Crystal & Case & Theory & Remark & Result \\
\hline
gas-phase reaction YH3 + H2O → YH2(OH) + H2 & - & CCSD(T)//PBE0-D3(BJ) & not checked against measurements & enthalpy of reaction at 298 K -190.1 kJ mol⁻¹ \\
silylation channel of the gas-phase TiI₄ + Si₂H₆ reaction leading to Ti(SiH₃)I₃ + SiH₃I & - & r2SCAN-D4//ωB97X-D3(BJ) & not checked against measurements & ΔH$_{rxn}$ at 298 K 94.5 kJ mol⁻¹ \\
gas-phase reaction InCl2(OEt) → InCl2(OH) + C2H4 & - & r2SCAN-D4//PBE0-D3(BJ) & not checked against measurements & enthalpy of reaction at 298 K 61.5 kJ mol⁻¹ \\
gas-phase reaction Ir(C2H4)2Cp → Ir(C2H4)Cp + C2H4 & - & r2SCAN+rVV10//PBE0-D3(BJ) & not checked against measurements & enthalpy of reaction at 298 K 213.2 kJ mol⁻¹ \\
gas-phase reaction CoHI → Co + HI & - & CCSD(T)//PBE0-D3(BJ) & not checked against measurements; spin-orbit coupling is treated only roughly & enthalpy of reaction at 298 K 197.3 kJ mol⁻¹ \\
gas-phase reaction InMe2(OiPr) + HF → InMe2F + iPrOH & - & CCSD(T)//PBE0-D3(BJ) & not checked against measurements & enthalpy of reaction at 298 K -35.0 kJ mol⁻¹ \\
the gas-phase reaction TiCp(NMe2)3 + SiH4 → TiCpH(NMe2)2 + SiH3(NMe2) & - & r2SCAN-D4//PBE0-D3(BJ) & not checked against measurements & enthalpy of reaction at 298 K 41.7 kJ mol⁻¹ \\
gas-phase oxidative addition Ru(C2H5)Cp(CO) + HCl → RuH(C2H5)CpCl(CO) & - & PW6B95-D3(BJ)//ωB97X-D3(BJ) & the same calculation in ωB97M-V missed its lab check on transition metals' reaction enthalpies; a species has a lower, rearranged form & ΔH$_{rxn}$ at 298 K -33.7 kJ mol⁻¹ \\
gas-phase reaction Al(C2H5)2I → Al(C2H5)(CH2)I + CH3 & - & RPBE//PBE0-D3(BJ) & not checked against measurements & enthalpy of reaction at 298 K 310.4 kJ mol⁻¹ \\
the gas-phase reaction SiI3N(C(CH3)(NCH3))(CH3) → SiI2N(C(CH3)(NCH3))(CH3) + I & - & PBE0-D3(BJ) & - & enthalpy of reaction at 298 K 266.4 kJ mol⁻¹; ΔrS at 298 K, 1 bar 159 J/(mol K) \\
gas-phase reaction Al(C2H5)2(dmap) → Al(dmap) + CH3CH2CH2CH3 & dmap: 1-dimethylamino-2-propoxide & CCSD(T)//PBE0-D3(BJ) & not checked against measurements & enthalpy of reaction at 298 K 130.9 kJ mol⁻¹ \\
gas-phase reaction Ti(OEt)4 + H2 → TiH(OEt)3 + EtOH & - & ωB97M-V//PBE0-D3(BJ) & not checked against measurements & enthalpy of reaction at 298 K 131.1 kJ mol⁻¹; G(products) − G(reactants) at 298 K and 1 bar 116 kJ mol⁻¹; G(products) − G(reactants) at 500 K and 1 bar 103 kJ mol⁻¹; G(products) − G(reactants) at 700 K and 1 bar 91 kJ mol⁻¹ \\
gas-phase proton-transfer reaction AlH(CH$_3$)$_2$ + HI → Al(CH$_3$)$_2$I + H$_2$ & - & r2SCAN-D4//ωB97X-D3(BJ) & - & ΔH$_{rxn}$ at 298 K -153.7 kJ mol⁻¹ \\
gas-phase reaction InCl2(OEt) → InHCl2 + MeCHO & - & PBE0-D3(BJ) & not checked against measurements & enthalpy of reaction at 298 K 76.1 kJ mol⁻¹; molar reaction entropy Δ_rS_m at 298 K and 1 bar 163 J/(mol K) \\
the gas-phase ligand exchange InF3 + AlH(CH3)2 → InHF2 + Al(CH3)2F & - & PBE0-D3(BJ)//ωB97X-D3(BJ) & not checked against measurements & ΔH$_{rxn}$ at 298 K -179.8 kJ mol⁻¹ \\
the gas-phase reaction Rh(iPr-amd)(chd) + H2 → RhH(chd) + HiPr-amd & chd: 1,3-cyclohexadiene, iPr-amd: N,N'-diisopropylacetamidinato & CCSD(T)//PBE0-D3(BJ) & not checked against measurements & enthalpy of reaction at 298 K 167.6 kJ mol⁻¹ \\
gas-phase reaction Hf(N(CH3)2)4 → Hf(N(CH3)2)3(CH3N) + CH3 & - & PBE0-D3(BJ) & not checked against measurements & enthalpy of reaction at 298 K 335.1 kJ mol⁻¹; ΔrS at 298 K, 1 bar 178 J/(mol K) \\
gas-phase reaction Zn(C2H5)Br → Zn(C2H5) + Br & - & optB88-vdW//PBE0-D3(BJ) & not checked against measurements & enthalpy of reaction at 298 K 374.2 kJ mol⁻¹ \\
the gas-phase reaction WBr5 → WBr4 + Br & - & optB88-vdW//PBE0-D3(BJ) & not checked against measurements; spin-orbit coupling is treated only roughly & enthalpy of reaction at 298 K 228.3 kJ mol⁻¹ \\
gas-phase oxidative addition RhCp + HI → RhHCpI & - & r2SCAN-D4//ωB97X-D3(BJ) & the same calculation in ωB97M-V missed its lab check on transition metals' reaction enthalpies & ΔH$_{rxn}$ at 298 K -265.7 kJ mol⁻¹ \\
gas-phase reaction cyclo[C(CH3)(SiH3)CHCHCHCH] → cyclo[C(CH2)CHCHCHCH] + SiH4 & - & ωB97M(2)//PBE0-D3(BJ) & not checked against measurements & enthalpy of reaction at 298 K 115.7 kJ mol⁻¹ \\
SiCl(CH$_3$)$_3$ + Si$_2$H$_6$ → SiHCl(CH$_3$)$_2$ + CH$_3$SiH$_2$SiH$_3$ (gas-phase ligand exchange) & - & PW6B95-D3(BJ)//ωB97X-D3(BJ) & not checked against measurements & ΔH$_{rxn}$ at 298 K 12.0 kJ mol⁻¹ \\
the gas-phase ligand exchange MoO2Cl2 + SiH3N(CH3)2 → MoO2(N(CH3)2)Cl + SiH3Cl & - & r2SCAN-D4//ωB97X-D3(BJ) & not checked against measurements & ΔH$_{rxn}$ at 298 K -32.7 kJ mol⁻¹ \\
gas-phase reaction cyclo[C(CH3)CH2CH2CH2CH] → cyclo[C(CH3)CH2CH2CHCH] + H & - & r2SCAN-D4//PBE0-D3(BJ) & not checked against measurements & enthalpy of reaction at 298 K 321.5 kJ mol⁻¹ \\